Simulation summary

Within r²SCAN+SOC, electrons in Ba2CaWN4 (Fddd) is found to have a thermopower at room temperature for a doping level of 1e+18 cm⁻³ of -591 uV/K, a thermopower at room temperature for a doping level of 1e+19 cm⁻³ of -394 uV/K, a thermopower at room temperature for a doping level of 1e+20 cm⁻³ of -208 uV/K and a thermopower at room temperature for a doping level of 1e+21 cm⁻³ of -73 uV/K.
Within r2SCAN, CdBeSe₂ (I-42d, #122) is found to have a constant-volume specific heat capacity at 298 K of 0.318 kJ/(kg K).
LiPN2 (I-42d) was studied in r2SCAN, where its u_rms of Li along c at 298 K equals 0.116 Å, its rms thermal displacement of Li atoms normal to the c axis at 298 K equals 0.092 Å, its u_rms of P along c at 298 K equals 0.052 Å, its rms thermal displacement of P atoms normal to the c axis at 298 K equals 0.050 Å, its u_rms of N along c at 298 K equals 0.068 Å and its rms thermal displacement of N atoms normal to the c axis at 298 K equals 0.061 Å.
Within r²SCAN+rVV10, CuInSiTe₄ (I-4, #82) is found to have a pressure coefficient of the highest-frequency mode of 5.7 cm-1/GPa, a Grüneisen parameter of the highest-frequency mode of 0.55, a minimum mode Grüneisen parameter for frequencies at or above 50 cm-1 of -0.2 and a bulk modulus (K) of 34 GPa.